First-principles data

Calculations on the loss of one H atom from adsorbed HCHO to the Ir(111) surface, leaving HCO* and H*, at a chlorine precoverage of 7.8 atoms per nm² (surface cell area 1.03 nm²) with RPBE//rev-vdW-DF2 (remark: the layer rearranges into a higher form than its reference, and a lower one may exist; the search may have missed a lower arrangement of the layer) yield an activation barrier for the back reaction starting from separately adsorbed products of 0.74 eV.
Calculations on the reaction HCl* → Cl* + H* on Ru/Si-terminated CsCl-type RuSi(110) precovered with 6.2 P per nm² (surface cell area 0.97 nm²) with RPBE//rev-vdW-DF2 (remark: the surface itself rearranges) yield an activation barrier for the back reaction starting from separately adsorbed products of 0.70 eV.
With rev-vdW-DF2, we obtain for the step HCOOH* → HCOO* + H* on hfac-precovered Ru(0001) (1.3 hfac/nm²) (1.59 nm² cell, hfac: hexafluoroacetylacetonate) (remark: this method missed its lab check on clean surfaces' barriers) an activation barrier for the back reaction starting from separately adsorbed products of 1.43 eV.
With optB88-vdW//rev-vdW-DF2, we obtain for the surface reaction Si2H6* + F* ⟶ SiH3SiH2* + HF* over Si-terminated TaSi2(10-12) with 15.7 nm⁻² of preadsorbed F (surface cell area 1.53 nm²) (remark: the same calculation in rev-vdW-DF2 missed its lab check on clean surfaces' barriers; the surface itself rearranges; the layer rearranges into a lower form than its reference; an adsorbed state may be short-lived; the layer has a lower arrangement that the search missed; the search may have missed a lower arrangement of the layer; may include a further rebuilding of the surface) an activation barrier for the back reaction starting from separately adsorbed products of 1.65 eV.